Computed values

Crystal & Space group & Method & Magnetic moment [μ_B/atom] \\
\hline
Zn$_3$MnO$_4$ & P$\bar{4}$3m & DFT-LDA & 0.6 \\